cubic rocksalt (B1) GaN with beryllium and tin substituting 4.17% and 4.17% of the cations, respectively, stress-free, one quasi-random Ga44Be2Sn2N48 cell by r2SCAN+rVV10 → CN_eff(Ga) 5.9, average bond distance of Ga to its bonded neighbors 2.104 Å, CN_eff(Sn) 6.0, average bond distance of Sn to its bonded neighbors 2.152 Å, CN_eff(Be) 3.0, average bond distance of Be to its bonded neighbors 1.710 Å
polar Pca2₁ ZrO2 containing Ga on 6.25% of cation sites together with compensating O-site vacancies on 1.56% of O sites, clamped to the polar phase's (001) plane at -1% biaxial strain, in its own lowest orientation, one quasi-random Zr30Ga2O63 cell by r2SCAN+rVV10 → CN_eff(Ga) 5.1, average bond distance of Ga to its bonded neighbors 1.963 Å, CN_eff(Zr) 6.6, average bond distance of Zr to its bonded neighbors 2.133 Å, CN_eff(O) 3.3, average bond distance of O to its bonded neighbors 2.122 Å
layered hexagonal (held flat) GaN with As on 2.08% of the anion sites, stress-free, Ga48N47As cell by r2SCAN+rVV10 → CN_eff(Ga) 3.4, average bond distance of Ga to its bonded neighbors 1.930 Å, CN_eff(N) 3.4, average bond distance of N to its bonded neighbors 1.930 Å, CN_eff(As) 4.2, average bond distance of As to its bonded neighbors 2.292 Å